First-principles data

the second transition state in the aqueous cleavage of the Si-B bond of SiF3-BH3⁻ (a cluster model of boron-doped silicon) by water, 3 further explicit waters, in pure water, associative path; at this point: H transfer by B3LYP-D4/C-PCM -> interatomic distance r(Si-B) for the bond to the departing group 2.000 angstrom, modulus of the imaginary frequency ωi 497 1/cm